First-principles data

At the HSE level, Cd substituting for Ta in Ta2Si in I4/mcm (1 in 16) shows a DOS near EF (about ±0.4 eV) of 0.416 states/eV per atom. According to HISS, a sheet of Ga2Te5 in Cmc21 (1 layer) has an electron affinity χ of 3.81 eV. At the HSE level, the (100) surface of BaCrO4 in Pnma (13.5 Å film) shows an average nearest-neighbor distance ⟨dNN⟩ of 1.800 Å, an extent of the slab's atomic coordinates along the surface normal of 11.87 Å and a shortest interatomic contact of 1.600 Å. According to r2SCAN+rVV10, ScBiSb₂Se₆ in Cm has a hole effective mass (harmonic mean over directions) of 0.518 m_e. According to HSE12s, the Hf₃Rh₂NiGa₃ (101̄0) surface in P6̄2m (18.4 Å slab) (remark: doubtful: it includes the strain energy of another functional's geometry) has an E_surf of 2.26 J m⁻². At the MACE-MPA-0 (machine-learned potential) level, Ba₂Ag₂AsSb in Amm2 shows a volume per atom of 30.2 Å3/atom. At the HSE level, a neutral Au vacancy (site 1 of 4) in Au4Ag5InSn2 in P3m1 (48-atom cell) shows a DOS near EF (about ±0.4 eV) of 0.274 states/eV per atom. At the GGA-PBEsol level, a neutral hafnium-on-zirconium antisite (site 2 of 3) in Hf₄Zr₃C₂N₅ in P1 (42-atom supercell, referenced to the pure elements) shows an E_form of -0.04 eV. According to SevenNet-0 (machine-learned potential), MnV₅B₈ in C2 has an aggregate shear-wave velocity VS of 4.268 km s⁻¹ and a Debye temperature ΘD from the average sound velocity of 700.6 K. According to r²SCAN, bismuth incorporated on the nickel sublattice in wolframite-type NiWO₄ (site fraction 1/4) (remark: not the ground state) has a cell parameter a of 4.770 Å, a b lattice parameter of 5.728 Å, a unit-cell edge length c of 5.033 Å, a doped-site bond distance d_avg, averaged over the 6 nearest neighbours of 2.282 Å and a change in cell volume per atom of 8.049 %. According to GGA-PBEsol, oxygen incorporated on the nitrogen sublattice in Co₃CdN in Pm3̄m (x_O = 25%) has a DOS near EF (about ±0.4 eV) of 1.006 states/eV per atom, a spin polarisation near the Fermi level of -51.18 %, a net spin magnetization integrated over the cell of 12.72 μB and a largest single-site spin moment (m_max) of 1.104 μB. According to HISS+SOC, the (100) surface of InGa2P3 in C2 (5.9 Å film) has a calculated lowest direct band-gap energy E_dir of 1.442 eV. At the HSE level, the B19 TiPt (110) surface (5.9 Å slab) (remark: doubtful: it includes the strain energy of another functional's geometry) shows an E_surf of 2.11 J m⁻². At the r2SCAN+rVV10 level, Pd₃Sn₄ in P1̄ shows a volume per atom of 20.3 Å3/atom. At the r²SCAN level, In substituting for Sr in Sr2AlNbO6 in Fm-3m (1 in 8) shows a cell parameter a of 7.782 Å, a doped-site bond distance d_avg, averaged over the 12 nearest neighbours of 2.759 Å and a change in cell volume per atom of -0.189 %. According to r²SCAN, the neutral platinum vacancy in RuPt₄ in I4/m (periodic cell with 30 atoms) has a mean outward displacement of first-shell atoms from the defect site of -0.060 Å and a max. displacement of host atoms of 0.115 Å. At the DFT-LDA level, the neutral cadmium vacancy (site 1 of 2) in PbCd₂Hg₂Se₅ in P1 (30-atom supercell, referenced to the pure elements) (remark: doubtful: it includes the strain energy of another functional's geometry) shows an E_form of 2.64 eV. According to HSE, the VPd₅Au₂ (100) surface in I4/mmm (9.8 Å slab) (remark: doubtful) has an E_vac − EF of 4.92 eV. At the DFT-LDA level, the InAlBSb₃ (010) surface in Cm (4.2 Å slab) shows an IP of 5.12 eV. According to PET-OMAD-S+D3(BJ) (machine-learned potential), lead incorporated on the bismuth sublattice (site 3 of 3) in ScBi₃Sb₂Te₉ in P3m1 (site fraction 1/9) has an energy of substitution of -0.30 eV. At the rVV10 level, Sn substituting for Bi in Sr3Bi2Se6 in R-3m (1 in 6) shows an energy of substitution of 0.41 eV. At the GGA-PBEsol level, the neutral zinc vacancy (site 3 of 4) in Mg₃Zn₈Sn in P3m1 (36-atom supercell, referenced to the pure elements) (remark: doubtful) shows an E_form of 0.66 eV. At the HSE level, a neutral hafnium-on-tantalum antisite in Hf₃Ta₂C₅ in C2/m (30-atom supercell, referenced to the pure elements) (remark: doubtful: it includes the strain energy of another functional's geometry) shows an E_form of -0.58 eV. At the SevenNet-l3i5 (machine-learned potential) level, Co₃NiB₄ in Cm shows a Hill shear modulus of 99.50 GPa, a Hill Young's modulus EH of 269.1 GPa, a highest Gamma-point phonon wavenumber of the calculated cell of 695.5 1/cm, an energy of mixing ΔE_mix (reference states: NiB and CoB, both in space group Cmcm) of 18.25 meV atom⁻¹, a Poisson's ratio (Voigt–Reuss–Hill average) of 0.352 and a longitudinal sound velocity vl (polycrystalline) of 7.682 km s⁻¹.